Computed values

We ran HSE on Rb2LiAg3F12 [R-3] and found that its calculated bandgap is 3.66 eV.
We ran r²SCAN on Hf2WAl [P4/mmm] and found that its (ρλ)_max (worst transport axis) is 22.4 ×10⁻¹⁶ Ω m².
When AlU [Pmma, orthorhombic] is calculated with r²SCAN, the U-projected spin moment magnitude from a calculation with spin-orbit coupling is 0.69 μB.
We ran r²SCAN on Np3P4Rh4 [Immm, orthorhombic] and found that its mean atomic volume is 16.9 Å3/atom.
When CaSe4SrY2 [P2/m, monoclinic] is calculated with HSE, the calculated bandgap is 0.00 eV.
When Ca2Cu4Ga3Ge [P-4m2, tetragonal] is calculated with r²SCAN, the reflectivity (450 nm) is 61 %, the reflectivity (550 nm) is 72 %, the reflectivity (633 nm) is 76 % and the reflectivity (650 nm) is 76 %.
When Fe5Pt4 [I4/mmm, tetragonal] is calculated with r²SCAN, the site-projected magnetic moment of Pt is 0.37 μB.
When Ca3GeO [Pnma, orthorhombic] is calculated with r²SCAN, the average Bader charge of Ca is 1.37 e, the average Bader charge of Ge is -2.54 e and the average Bader charge of O is -1.56 e.
When C5H9CdClN2S3 [P-1, triclinic] is calculated with r2SCAN+rVV10, the avg. Bader vol. (N) is 19.4 Å³, the avg. Bader vol. (H) is 5.9 Å³, the avg. Bader vol. (Cd) is 15.8 Å³, the avg. Bader vol. (C) is 11.0 Å³, the avg. Bader vol. (S) is 26.5 Å³ and the avg. Bader vol. (Cl) is 29.1 Å³.
When Eu2O6S [C2/c, monoclinic] is calculated with r²SCAN, the bulk modulus B0 is 119 GPa.
When AlInPd14 [P4/mmm, tetragonal] is calculated with r²SCAN, the magnetic moment per atom is 0.00 μ_B/atom.
We ran r²SCAN on RhSi2V5 [P-4m2, tetragonal] and found that its bulk modulus B0 is 223 GPa.
When Ag2CaPd [Cmcm, orthorhombic] is calculated with r²SCAN, the absorption cross section per particle volume (C_abs/V) for a small sphere immersed in water, 400 to 700 nm is 29 μm²/μm³ and the absorption cross section per particle volume (C_abs/V) for a small sphere immersed in water, 700 to 1350 nm is 5.5 μm²/μm³.
We ran r²SCAN on CaMg3 [Fm-3m, cubic] and found that its real part of the dielectric constant at a wavelength of 633 nm is -15 and its imaginary part of the dielectric constant at a wavelength of 633 nm is 17.
We ran r2SCAN+U on Li2MnO7P2 [P21/c, monoclinic] and found that its energy above hull (E_hull) is 0.0 meV per atom and its density is 3.03 g/cm³.
When Ag7Ga2MgSn2 [Cmmm, orthorhombic] is calculated with r²SCAN, the unscreened Drude plasma energy is 7.09 eV, the lowest of the three principal unscreened plasma energies is 6.47 eV, the lowest bulk plasmon energy is 10.39 eV, the Q_LSP (−ε′/ε″) at 633 nm is 1.1, the solar absorptivity of the opaque material is 22 % and the luminous transmittance T_lum for a 10 nm thin film is 24 %.